Calculated properties

La4Ir2Te (space group #166)
functional: r2SCAN+rVV10
permittivity at 633 nm (ε1): 1.7
permittivity at 633 nm (ε2): 7.9